DFT results

| Formula | Symmetry | Method | Formation energy [eV per atom] |
|---|---|---|---|
| PbHg₃Te₄ | Amm2 | r²SCAN | -0.17 |